* monoclinic Hf3TaSe8 (P2/m, No. 10), free-standing 2D crystal, 2L: rev-vdW-DF2 workfunction 5.17 eV
* orthorhombic Mg2GeSiN4 (Pmn2_1, No. 31), Bi_Si, site fraction 1/4: HSE06 hybrid DFT calculated E_LUMO − E_HOMO 0.982 eV, net μ_spin per cell 1 Bohr magnetons, maximum local spin moment 0.253 Bohr magnetons
* tetragonal Y5GaAl4 (P4/mmm, No. 123): DFT (PBEsol) volume 22.5 Å³/atom
* tetragonal CaMgAu2(110) (P4/mmm, No. 123), 12.1 Å thick film: HISS+SOC calculated energy band gap 0.00 eV
* LaPd4Sn6 (I-42m): r²SCAN+D3(BJ) formation enthalpy -0.51 eV/atom
* rhombohedral Hf2WTiC4 (R3m, No. 160): HSE06 hybrid DFT density of states within about 0.4 eV of the Fermi energy 0.178 states/eV per atom
* triclinic TaNbAsP (P1, No. 1): r2SCAN meta-GGA density of states within about 0.4 eV of the Fermi energy 0.199 states/eV per atom
* 2H-CuAlO2 (P6_3/mmc, No. 194), Pt_Al, 25% Pt-doped: HSE06 hybrid DFT calculated largest energy gap near the Fermi level 1.344 eV, calculated E_LUMO − E_HOMO 0.000 eV
* trigonal Sr4Ir2O9 (P-3m1, No. 164): HSE06 hybrid DFT net magnetization 0.27 μB per atom
* Ti2Ir2CoCuAl2 (P-4m2), neutral Ir vacancy (site 2 of 2), 32-atom cell: r2SCAN meta-GGA density of states within about 0.4 eV of the Fermi energy 0.468 states/eV per atom, spin polarisation near the Fermi level 29.35 %, net μ_spin per cell 5.471 Bohr magnetons, maximum local spin moment 1.515 Bohr magnetons
* ZrTiGe (I4/mmm), W substituting for Ti, 1 in 10: MACE-MPA-0 (machine-learned potential) substitution energy E_sub 0.50 eV
* orthorhombic Ca2SiS4(001) (Fddd, No. 70), 11.2 Å thick film: N12 (remark: doubtful: it includes the strain energy of another functional's geometry) surface energy γ 0.35 J m⁻²
* monoclinic Ag6ZnGa5 (C2/m, No. 12): HSE06 hybrid DFT density of states within about 0.4 eV of the Fermi energy 0.276 states/eV per atom
* Ti2PtSe6 (P-31m): HSE06 hybrid DFT calculated energy band gap 0.66 eV
* rhombohedral CaLaPTe (R3m, No. 160): r2SCAN meta-GGA calculated largest energy gap near the Fermi level 1.157 eV, calculated E_LUMO − E_HOMO 1.157 eV
* HfIrPtNi (Pmmm), Fe substituting for Pt, 1 in 8: DFT (PBEsol) substitution energy E_sub 1.39 eV
* Ba2InO3Cl (P4/nmm), (100) surface, 4.2 Å film: HISS ionization energy 6.40 eV
* monoclinic KTaO3 (C2/m, No. 12), neutral V_K, 30-atom host supercell: DD-RSH-CAM (remark: doubtful) calculated largest energy gap near the Fermi level 5.062 eV; vs observed: undoped KTaO3 (perovskite, Pm-3m): band gap 3.6 eV
* orthorhombic Hf5Co2Pt (Fmmm, No. 69), Au_Pt, site fraction 1/4: DFT (PBEsol) substitution energy E_sub 1.23 eV
* cubic Rb2ReBr6 (Fm-3m, No. 225): revTPSS (remark: not the ground state) net magnetization 0.33 μB per atom
* Ba2Zn (I4/mmm): PET-OMat-S (machine-learned potential) formation enthalpy -0.14 eV/atom
* orthorhombic CdZnSe2 (Pmn2_1, No. 31): Stillinger-Weber (force field) B_0 60 GPa
* rhombohedral LiYPo2 (R-3m, No. 166), neutral V_Li, 28-site supercell, all Δμ = 0 relative to the elemental phases: DFT (PBEsol) (remark: doubtful) formation enthalpy 1.65 eV
* monoclinic ZrHf2Se3S3 (Cm, No. 8): rMS-RPBEl (remark: doubtful: it includes the strain energy of another functional's geometry) formation enthalpy -1.40 eV/atom